{"formula": "Nb5Ge2Sb", "sg": "I4/mcm", "xc": "r2SCAN", "net magnetic moment μ [Bohr magnetons per atom]": 0.00}
{"formula": "KNaBa7Al12O24Te", "sg": "Pm", "xc": "r2SCAN", "net magnetic moment μ [Bohr magnetons per atom]": 0.00}
{"formula": "KZn15S15Cl", "sg": "Pm", "xc": "r2SCANh", "net magnetic moment μ [Bohr magnetons per atom]": 0.00}
{"formula": "alpha-PbO2-type SnO2", "xc": "HSE06", "net magnetic moment μ [Bohr magnetons per atom]": 0.00}